Simulation summary

Calculations on AlZr6KSi9Te2 (P-4m2) with r2SCAN+rVV10 yield a theoretical band gap of 0.00 eV.

With r²SCAN, we obtain for In2Zr3N2 (R-3m) a density of 7.45 g/cm³, a cohesive energy of 5.68 eV/atom and a states at Fermi level of 0.63 per eV per atom.